DFT results

* K2CdBr2Cl2 in C2/m, -2.25% biaxial strain in the (001) plane: r²SCAN (remark: without LO-TO splitting) top zone-centre optical mode 227 1/cm
* Ga3NPAs in Imm2: PBEsol (remark: without LO-TO splitting) top zone-centre optical mode 456 1/cm